crystal; system; functional; remark; C_Q (e²qQ/h) of ¹¹⁵In [MHz]
low-density a-InGaZnO4 (ρ = 5.24 g/cm³); "In atom (bonded to 5 O; to 6 O without the defect; 3.78 Å from the defect) at an O vacancy (charge +2; the missing O was bonded to 2 In and 1 Zn; nearest metals In at 2.0 Å, In at 2.1 Å, Zn at 2.3 Å, Ga at 3.1 Å and Zn at 3.2 Å)"; LAK on r2SCAN geometries; "such values missed their lab check, which had only other elements; a learned potential made the glass; includes a lasting rearrangement of the glass"; -145